DFT results

Crystal; Symmetry; Theory; Result
AgAuTe2; C2/m; r2SCAN+rVV10; "interband ε_2 at 0.5 eV 48; interband ε_2 at 0.75 eV 43; interband ε_2 at 1 eV 46; interband ε_2 at 1.25 eV 23; interband ε_2 at 1.5 eV 13; interband ε_2 at 2 eV 13"
CaRuBO5; C2/c; r²SCAN; energy separation to the next valence band of the same spin 0.00 eV
Y3C2; P-3m1; r2SCAN+rVV10; "average Bader charge of Y 1.53 e; average Bader charge of C -2.29 e"
Mg6In12Ga; R-3; r²SCAN; "average Bader charge of Mg 1.43 e; average Bader charge of In -0.59 e; average Bader charge of Ga -1.47 e"
Rb2UI2Br4; C2/m; r2SCAN+U; U atomic magnetic moment μ(U) 1.97 μB
Y3Ru2; P63/m; r²SCAN; "reflectance at 450 nm 57 %; reflectance at 550 nm 54 %; reflectance at 633 nm 57 %; reflectance at 650 nm 57 %"
CeFeSi-type GdTiGe; -; r²SCAN; "absorption cross section per unit volume of a small sphere in water from 400 to 700 nm 14 μm²/μm³; absorption cross section per unit volume of a small sphere in water from 700 to 1350 nm 5.3 μm²/μm³"
CuInVO5; P21/c; r²SCAN; "nearest-neighbour V–O distance 1.65 Å; nearest-neighbour Cu–O distance 1.92 Å; nearest-neighbour In–O distance 2.13 Å"
Ba4Pt3O9; P1; r²SCAN; "average Bader volume per Ba atom 23.3 Å³; average Bader volume per Pt atom 15.0 Å³; average Bader volume per O atom 13.0 Å³"
Sc2Ni2Rh4P; I4/mmm; r²SCAN; "size of the Ni NMR quadrupolar coupling C_Q 9.50 MHz; Ni NQR frequency ν_NQR (highest line) 4.75 MHz; EFG V_zz (Rh) -2.69 ×10²¹ V/m²; quadrupole asymmetry parameter for rhodium 0.23; EFG V_zz (P) 0.51 ×10²¹ V/m²; quadrupole asymmetry parameter for phosphorus 0.00"
CeAsO3; P21/m; r2SCAN+U; "rigidity modulus 39.1 GPa; Young's modulus 105 GPa; ν 0.34; crystal density 6.30 g/cm^3; K 107 GPa; universal anisotropy 3.1"
Hf2GaAs3; P-4m2; r²SCAN; enthalpy of formation -0.8 eV atom⁻¹